Computed values

- Gd2O3 [R-3c], (0001) surface, 7.5 Å film: PBEsol electron affinity 1.31 eV; vs measured: Gd2O3 (Ia-3): electron affinity 2.5 eV
- BaCeO2F2 [R3m, rhombohedral]: SevenNet-l3i5 (machine-learned potential) lowest optical phonon at the zone centre (negative if imaginary) 58.44 cm⁻¹
- WSTe [R3m, rhombohedral], nanosheet, 2-layer: HSE06 computed smallest direct gap 1.018 eV
- ScZr2C3 [I4/mmm], (001) surface, 13.8 Å film: PBE surface energy 1.71 J/m²
- K [Im-3m], (111) surface, 10.6 Å film: RPBE (remark: doubtful: it includes the strain energy of another functional's geometry) surface energy 0.12 J/m²; vs measured: K (bcc, Im-3m): mean surface energy 0.149 J/m²
- In2NSb [R3m]: PBEsol+D3(BJ) density of states within about 0.2 eV of the Fermi level 0.362 states/eV per atom
- (001)-oriented GeSiN2O surface [P21, monoclinic], 4.8 Å slab: PBEsol mean distance to the nearest neighbour 1.705 Å, distance between the film's outermost nuclei 2.947 Å, shortest distance between two atoms 1.682 Å
- ZnS [Cm, monoclinic], Cl at the S position (Cl_{S}) (site 4 of 5), substitution level 1/15: PBE lattice constant a 6.724 Å, lattice constant b 3.882 Å, lattice constant c 16.05 Å, mean distance from the doped site to its 4 nearest neighbours 2.598 Å, change in volume per atom 2.843 %
- Mg4P2Se [P4/mmm], neutral Se interstitial, 28-atom cell: PBE density of states within about 0.4 eV of the Fermi level 0.368 states/eV per atom
- (110)-oriented PtNi2 surface [I4/mmm, tetragonal], 7.5 Å slab: EAM (force field) surface energy 2.37 J/m²
- GaAlNAs [P3m1, trigonal], neutral vacant Al site (Va_{Al}), cell size N_atoms = 36: PBE density of states within about 0.4 eV of the Fermi level 0.132 states/eV per atom
- IrCo2Ni3Al6 [I4/mmm, tetragonal], neutral vacant Al site (Va_{Al}) (14-fold site), cell size N_atoms = 24: LAK (remark: doubtful) net spin moment of the cell 5.034 μB, largest spin moment on one atom 1.289 μB
- Zn5SSe3Te [Imm2, orthorhombic]: SevenNet-l3i5 (machine-learned potential) shear modulus (Hill average) 20.66 GPa, Young's modulus (Hill average) 55.29 GPa
- (100)-oriented MnP-type NiGe surface, 5.3 Å slab: PBE (remark: doubtful: it includes the strain energy of another functional's geometry) surface energy 1.53 J/m²
- (110)-oriented zinc-blende InP surface, 12.5 Å slab: HSE06@PBE computed smallest direct gap 1.780 eV; vs measured: bulk InP (zincblende, F-43m): band gap 1.42 eV (0 K)
- FeW3Co2Ni2 [Cmm2, orthorhombic]: MACE-MPA-0 (machine-learned potential) volume 12.6 Å³ per atom
- Cd2HgZnS4 [Amm2]: rSCAN (remark: doubtful: it includes the strain energy of another functional's geometry) energy of mixing from Cd3ZnS4 and Hg3ZnS4 in the Amm2 structure 2.427 meV/atom
- (001)-oriented ZrTi2N3 surface [Immm, orthorhombic], 9.3 Å slab: MACE-MPA-0 (machine-learned potential) surface energy 2.69 J/m²
- HfPtS4 [C2/m], neutral Pt vacancy, 36-atom cell, from the pure elements: rev-vdW-DF2 (remark: doubtful: it includes the strain energy of another functional's geometry) formation energy 3.95 eV
- (110)-oriented PdNiGe2 surface [Pmm2, orthorhombic], 4.8 Å slab: LDA (remark: doubtful) density of states within about 0.2 eV of the Fermi level 0.314 states/eV per atom
- (11-20)-oriented ordered GaP0.4As0.6 surface [R3m, rhombohedral], 7.9 Å slab: r²SCAN ionization energy 5.36 eV
- NiPtAs4 [P21/c], P substituting for As (next to 1 As, 2 Ni and 1 Pt), 1 in 16: PBEsol density of states within about 0.4 eV of the Fermi level 0.198 states/eV per atom
- (11-20)-oriented ordered LiCl0.75Br0.25 surface [R-3m, rhombohedral], 7.4 Å slab: PBE ionization energy 6.58 eV
- Fe3Ni2 [C2/m, monoclinic], neutral vacant Ni site (Va_{Ni}), cell size N_atoms = 30: PBE density of states within about 0.4 eV of the Fermi level 0.950 states/eV per atom, spin polarisation near the Fermi level -40.77 %, net spin moment of the cell 53.69 μB, largest spin moment on one atom 2.681 μB
- (11-20)-oriented Al2NP surface [P3m1, trigonal], 3.4 Å slab: LDA computed smallest direct gap 2.703 eV
- V2H [C2/m]: r2SCAN+rVV10 density of states within about 0.4 eV of the Fermi level 0.643 states/eV per atom
- (11-20)-oriented ordered In0.5Ga0.5Sb surface [P3m1, trigonal], 6.7 Å slab: PBEsol electron affinity 4.45 eV
- (010)-oriented TaW surface [Cmm2, orthorhombic], 9.2 Å slab: EAM (force field) surface energy 2.25 J/m²
- (10-10)-oriented 2H-SiC surface, film thickness: 10.7 Å, termination: H: PBEsol electron affinity 2.36 eV
- Sc2In2AlN5 [R3m, rhombohedral]: PET-OMat-S (machine-learned potential) bulk modulus 187 GPa
- zinc-blende CdTe [F-43m]: HSE06@PBE computed band gap 1.58 eV; vs measured: band gap 1.5 eV (zinc blende)
- (001)-oriented C49 HfGe2 surface, 3.8 Å slab: PBEsol work function 4.44 eV